Calculated properties

monoclinic CdZnW2O8 (P2) (-0.8% (100) biaxial strain) was studied in PBE, where its effective mass of electrons equals 1.64 m0.

Within PBEsol, trigonal In2Ga3AlP6 (P3m1) is found to have a polycrystalline transverse sound velocity of 3.183 km/s and an elastic Debye temperature θD of 377.2 K.